Simulation summary

Mo2CrRuN4 (P3m1), neutral missing ruthenium atom (V(Ru)), 32-atom supercell, elemental reference states / DFT (r2SCAN) / defect formation enthalpy ΔH_f -2.54 eV
Ir2Rh9Pt (P4/mmm) / DFT (PBEsol) / DOS near E_F (about ±0.4 eV) 1.288 states/eV per atom
mcbirneyite (Cu3V2O8), substitutional cobalt on the vanadium site (Co(V)), 1/4 substitution / DFT (PBEsol) / DOS near E_F (about ±0.4 eV) 0.402 states/eV per atom / maximum local spin moment 0.938 μ_B
SrPdSb, (11-20) film, about 9 Å thick (on the ordered crystal's own axes), with P for the outermost Sb / DFT (PBEsol) / work function Φ 3.45 eV
CaPtPdGa2 (I-4m2) / hybrid DFT (HSE06) / DOS near E_F (about ±0.4 eV) 0.404 states/eV per atom
zircon-type YbVO4, (110) surface plane, 4.9 Å thick film / HISS / electron affinity (EA) 4.36 eV
La5RuSn2 (Pbam), (010) surface, 18.7 Å film / DFT (r2SCAN) / surface formation energy 0.86 J/m^2
Ta2VO6 (P42/mnm), substitutional tin on the vanadium site (Sn(V)), 1/4 substitution / DFT (PBEsol) (remark: not the ground state) / total magnetization of the cell 9 μ_B / maximum local spin moment 1.994 μ_B
Pb3CdSn2Se6 (P1), neutral missing selenium atom (V(Se)) (next to 2 Cd, 2 Pb and 2 Sn), 24-atom supercell, elemental reference states / DFT (r2SCAN) / defect formation enthalpy ΔH_f 2.21 eV
Mg2Ni3As (P63/mmc) / r2SCAN-L (remark: doubtful: it includes the strain energy of another functional's geometry) / ΔE_f -0.36 eV/atom
FeCu4Se3S (Cm) / hybrid DFT (HSE06) / maximum local spin moment 3.555 μ_B
La5In3 (I4/mcm), (101) surface plane, 8.3 Å thick film / HISS / DOS near E_F (about ±0.2 eV) 0.785 states/eV per atom
H4FeO2Br2 (C2/m), neutral missing oxygen atom (V(O)), 36-atom simulation cell / PBEsol+DMFT / largest long-lived d-shell local moment in the paramagnetic state 3.869 μ_B / largest instantaneous d-shell magnetic moment 3.887 μ_B
Co3CuAl4 (P4/mmm), neutral Cu-on-Al antisite (8-fold site), 32-atom cell, from the pure elements / DFT (PBEsol) / defect formation enthalpy ΔH_f 1.69 eV
NbNiAs (Pnma), (001) surface plane, 10.8 Å thick film / hybrid DFT (HSE06) / work function Φ 4.07 eV
Cu5Ge (Cmmm), neutral Cu-on-Ge antisite, 36-atom cell, Ge-rich / PET-MAD-S 1.6 (machine-learned potential) / defect formation enthalpy ΔH_f -0.14 eV
AuBiTe (P213), (001) surface, 13.8 Å film / DFT (PBEsol) / surface formation energy 0.36 J/m^2
Sr4ZnIn3 (P4/mmm), (110) surface plane, 8.3 Å thick film / DFT (r2SCAN) (remark: doubtful) / DOS near E_F (about ±0.2 eV) 0.793 states/eV per atom
V4N3 (I4/mmm), (100) surface plane, 10.1 Å thick film / DFT (PBEsol) / work function Φ 3.63 eV
Ti3AlB4 (Pmmm), neutral missing titanium atom (V(Ti)) (12-fold site), 32-atom supercell, elemental reference states / PET-OMAD-S (machine-learned potential) / defect formation enthalpy ΔH_f 5.67 eV
Au4Sn2Bi3 (C2/m), (001) surface plane, 8.1 Å thick film / optB88-vdW (remark: doubtful) / DOS near E_F (about ±0.2 eV) 0.423 states/eV per atom
RaSr3S4 (Cmmm), neutral missing radium atom (V(Ra)), 32-atom supercell, elemental reference states / hybrid DFT (HSE06) (remark: doubtful: it includes the strain energy of another functional's geometry) / defect formation enthalpy ΔH_f 7.80 eV
Cs2PdH4 (P42/mnm), neutral missing hydrogen atom (V(H)) (site 2 of 2), 28-atom supercell, elemental reference states / MACE-MPA-0 (machine-learned potential) / defect formation enthalpy ΔH_f 1.02 eV
L12 Pt3Ag, Er substituting for Ag, 1 in 8 / DFT (PBEsol) / length of lattice vector a 3.954 Å / mean distance between the dopant and its 12 nearest neighbours 2.816 Å / ΔV/V (per-atom volumes) 1.141 %